Calculations on Ge8Se7Te [C2/m] with PET-OMAD-S (machine-learned potential) yield a formation energy of -0.22 eV/atom. Calculations on MgB2ZrO6 [R-3] with DFT (PBEsol) yield a formation energy of -2.89 eV/atom. With DFT (PBE), we obtain for CaGa5 [F-43m] a formation energy of -0.19 eV/atom. With r2SCAN meta-GGA, we obtain for ordered SrZr0.5Ti0.5O3 [Pmm2] (remark: doubtful: it includes the strain energy of another functional's geometry) a formation energy of -3.53 eV/atom. Calculations on ordered PtGe0.25Si0.75 [R3m] with PW91 (remark: doubtful: it includes the strain energy of another functional's geometry) yield a formation energy of -0.44 eV/atom. With DFT (PBE), we obtain for PdCoSi2 [Pmc21] a formation energy of -0.55 eV/atom. With MACE-MPA-0+D3(BJ) (machine-learned potential), we obtain for ordered Hf0.5Zr0.5O2 [P21/c] a formation energy of -3.64 eV/atom. With SevenNet-l3i5 (machine-learned potential), we obtain for PtNi3GeSi3 [Pm] a formation energy of -0.51 eV/atom. Calculations on NiCu2Al2 [R3m] with SevenNet-l3i5 (machine-learned potential) yield a formation energy of -0.17 eV/atom. With DFT (PBEsol), we obtain for MnRu3 [P4/mmm] (remark: doubtful: it includes the strain energy of another functional's geometry) a formation energy of 0.09 eV/atom. Calculations on Cu5S2Se2Te [R3m] with RPBE yield a formation energy of 0.01 eV/atom. Calculations on LiMn6In3Sb3 [P-6m2] with SevenNet-0 (machine-learned potential) yield a formation energy of 0.02 eV/atom. With DFT (PBE), we obtain for ordered KCaAs0.5Sb0.5 [P4mm] a formation energy of -0.82 eV/atom. With PET-OMat-S (machine-learned potential), we obtain for antiperovskite CdCNi3 [Pm-3m] a formation energy of 0.00 eV/atom. Calculations on SrCaTa2O6 [P4/mmm] with DFT (PBEsol) (remark: doubtful: it includes the strain energy of another functional's geometry) yield a formation energy of -2.88 eV/atom. Calculations on Si3P4 [Fd-3m] with DFT (PBEsol) yield a formation energy of -0.05 eV/atom. Calculations on ordered Mg0.5Zn0.5Se [R3m] with DFT-LDA (remark: doubtful: it includes the strain energy of another functional's geometry) yield a formation energy of -0.93 eV/atom. Calculations on ordered Ta0.5Nb0.5ZrSi2 [Pmmm] with SCAN (remark: doubtful: it includes the strain energy of another functional's geometry) yield a formation energy of -0.38 eV/atom. Measurements on InN (P63mc) find a formation enthalpy of -0.104 eV/atom (298 K). Calculations on InN [P63/mmc] with PBE+SOC yield a formation energy of 0.33 eV/atom. With r2SCAN+rVV10, we obtain for ordered Hf0.5Zr0.25Ti0.25O2 [C2/m] (remark: doubtful: it includes the strain energy of another functional's geometry) a formation energy of -3.68 eV/atom. With DFT (PBEsol), we obtain for Mn2Fe5Pt [Amm2] a formation energy of 0.07 eV/atom. Calculations on SrMnCu8Ga4 [I4/mcm] with DFT (PBE) yield a formation energy of -0.16 eV/atom. With DFT (PBE), we obtain for HfTiNi2Si4 [Pm] a formation energy of -0.42 eV/atom. With revPBE+D3(BJ), we obtain for Rb5AgSe3 [P-62m] (remark: doubtful: it includes the strain energy of another functional's geometry) a formation energy of -0.79 eV/atom. Calculations on PdNiSi2 [P21/m] with SevenNet-l3i5 (machine-learned potential) yield a formation energy of -0.50 eV/atom. Calculations on ZrTi3Si4 [Pmmm] with DFT (PBE) yield a formation energy of -0.52 eV/atom. Calculations on Ti6GaSb [P-6m2] with DFT-LDA (remark: doubtful: it includes the strain energy of another functional's geometry) yield a formation energy of -0.36 eV/atom. With DFT (PBEsol), we obtain for K4AgAuBiSb [Cm] a formation energy of -0.39 eV/atom. Calculations on NbMoN2I2 [P-6m2] with optB88-vdW (remark: doubtful: it includes the strain energy of another functional's geometry) yield a formation energy of 0.15 eV/atom. With DFT (PBEsol), we obtain for Hf3Sn [Fm-3m] a formation energy of -0.08 eV/atom. Calculations on ordered MoSe1.5Te0.5 [Pmn21] with PET-OMat-S (machine-learned potential) (remark: doubtful: it includes the strain energy of another functional's geometry) yield a formation energy of -0.55 eV/atom. Calculations on GaAl4As4Bi [R3m] with rSCAN (remark: doubtful: it includes the strain energy of another functional's geometry) yield a formation energy of -0.46 eV/atom.